cubic perovskite strontium thorate was studied in r²SCAN+rVV10, where its E_f equals -3.40 eV/atom.